{"formula": "CsYHgBr₆", "sg": "P312, trigonal", "case": "at 2 GPa", "xc": "r2SCAN meta-GGA", "relative volume change [%]": -14.08}
{"formula": "ZrMoN", "sg": "P4/nmm, tetragonal", "case": "at 4 GPa", "xc": "r2SCAN meta-GGA", "relative volume change [%]": -1.507}
{"formula": "InAlP₂", "sg": "P4̄m2, tetragonal", "case": "at 0.5 GPa", "xc": "HSE06 hybrid DFT", "relative volume change [%]": -0.618}
{"formula": "BSi₂P", "sg": "I4̄2d, tetragonal", "case": "at 12 GPa", "xc": "r2SCAN meta-GGA", "relative volume change [%]": -7.778}
{"formula": "Si7C", "sg": "I-42m", "case": "at 10 GPa", "xc": "r2SCAN meta-GGA", "relative volume change [%]": -7.079}
{"formula": "AuCuGa2O4", "sg": "P-6m2", "case": "at 16 GPa", "xc": "HSE06 hybrid DFT", "relative volume change [%]": -7.728}
{"formula": "In₃GaPSb₃", "sg": "R3m, rhombohedral", "case": "at 0.5 GPa", "xc": "r2SCAN meta-GGA", "relative volume change [%]": -0.976}
{"formula": "AlB₂N₂P", "sg": "I4̄m2, tetragonal", "case": "at 20 GPa", "xc": "r2SCAN meta-GGA", "relative volume change [%]": -7.499}
{"formula": "GaAlN₂", "sg": "R3̄m, rhombohedral", "case": "at 4.5 GPa", "xc": "r2SCAN meta-GGA", "relative volume change [%]": -1.659}
{"formula": "WTe3Se8", "sg": "R-3m", "case": "at 4 GPa", "xc": "r2SCAN+rVV10", "relative volume change [%]": -9.324}
{"formula": "MgGeN₂", "sg": "I4̄2d, tetragonal", "case": "at 9 GPa", "xc": "r2SCAN meta-GGA", "relative volume change [%]": -4.842}
{"formula": "SnGe3C2", "sg": "P3m1", "case": "at 7.5 GPa", "xc": "r2SCAN meta-GGA", "relative volume change [%]": -6.181}
{"formula": "Sr₂RuGa", "sg": "R3m, rhombohedral", "case": "at 4.5 GPa", "xc": "r2SCAN meta-GGA", "relative volume change [%]": -13.04}
{"formula": "ReMoS3Te", "sg": "P3m1", "case": "at 1.5 GPa", "xc": "r2SCAN+D3(BJ)", "relative volume change [%]": -2.768}
{"formula": "AsSeCl", "sg": "P3m1, trigonal", "case": "at 2 GPa", "xc": "HSE06+D3", "relative volume change [%]": -7.074}
{"formula": "Ca₃Se₂Te", "sg": "P3̄m1, trigonal", "case": "at 1 GPa", "xc": "r2SCAN meta-GGA", "relative volume change [%]": -2.003}
{"formula": "Al₃B₄N₇", "sg": "R3m, rhombohedral", "case": "at 5 GPa", "xc": "r2SCAN meta-GGA", "relative volume change [%]": -1.758}
{"formula": "Tm₂In", "sg": "P6₃/mmc, hexagonal", "case": "at 4 GPa", "xc": "DFT (PBEsol)", "relative volume change [%]": -7.877}
{"formula": "Sc2GaAlN4", "sg": "P4/mmm", "case": "at 3 GPa", "xc": "HSE06 hybrid DFT", "relative volume change [%]": -1.282}
{"formula": "GeSi₅", "sg": "P3m1, trigonal", "case": "at 0.5 GPa", "xc": "r2SCAN meta-GGA", "relative volume change [%]": -0.528}
{"formula": "beta-MoB₂", "case": "at 5 GPa", "xc": "r2SCAN meta-GGA", "relative volume change [%]": -1.553}
{"formula": "Ba₂SH₂", "sg": "P3̄m1, trigonal", "case": "at 3 GPa", "xc": "r2SCAN meta-GGA", "relative volume change [%]": -7.044}
{"formula": "TiS₂", "sg": "P4₂/mnm, tetragonal", "case": "at 4 GPa", "xc": "r2SCAN meta-GGA", "relative volume change [%]": -3.963}
{"formula": "Tl₂ZrF₆", "sg": "P3̄m1, trigonal", "case": "at 5 GPa", "xc": "r2SCAN meta-GGA", "relative volume change [%]": -10.95}
{"formula": "MoN₂", "sg": "P6₃/mmc, hexagonal", "case": "at 15 GPa", "xc": "r2SCAN meta-GGA", "relative volume change [%]": -4.003}
{"formula": "8H-SiC", "case": "at 2 GPa", "xc": "r2SCAN meta-GGA", "relative volume change [%]": -0.861}
{"formula": "Zr2SSeTe2", "sg": "P3m1", "case": "at 1.5 GPa", "xc": "r2SCAN+D3(BJ)", "relative volume change [%]": -4.455}
{"formula": "HfSeTe", "sg": "P3m1, trigonal", "case": "at 3 GPa", "xc": "r2SCAN+D3(BJ)", "relative volume change [%]": -7.988}
{"formula": "BaZnO₂", "sg": "Cmcm, orthorhombic", "case": "at 5 GPa", "xc": "r2SCAN meta-GGA", "relative volume change [%]": -4.373}
{"formula": "GeSiC", "sg": "P3m1, trigonal", "case": "at 6 GPa", "xc": "r2SCAN meta-GGA", "relative volume change [%]": -4.091}
{"formula": "K₆O₂S", "sg": "P3̄1m, trigonal", "case": "at 1.5 GPa", "xc": "HSE06 hybrid DFT", "relative volume change [%]": -7.272}
{"formula": "AlB₄N₅", "sg": "I4̄, tetragonal", "case": "at 2 GPa", "xc": "r2SCAN meta-GGA", "relative volume change [%]": -0.582}